{"formula": "the reaction C2H2* → CHC* + H* on Ni-terminated δ-Ni2Si(100) (axes b < a < c)", "xc": "harmonic transition-state theory on optB88-vdW//rev-vdW-DF2", "remark": "the same calculation in rev-vdW-DF2 missed its lab check on barriers", "200 °C forward rate constant, log10(k/s⁻¹)": 2.8, "300 °C forward rate constant, log10(k/s⁻¹)": 4.7, "400 °C forward rate constant, log10(k/s⁻¹)": 6.1, "lg(k_rev/s⁻¹) at 300 °C, site-normalised, unit coverages": 7.2, "base-10 logarithm of the reactive sticking coefficient at 300 °C": 0.0}
{"formula": "*CH3CH(CH2)OH → *CH3C(CH2)OH + *H over Ir(111)", "xc": "harmonic transition-state theory on optB88-vdW//rev-vdW-DF2", "remark": "the same calculation in rev-vdW-DF2 missed its lab check on barriers", "200 °C forward rate constant, log10(k/s⁻¹)": 9.9, "300 °C forward rate constant, log10(k/s⁻¹)": 10.5, "400 °C forward rate constant, log10(k/s⁻¹)": 11.0, "lg(k_rev/s⁻¹) at 300 °C, site-normalised, unit coverages": 7.8}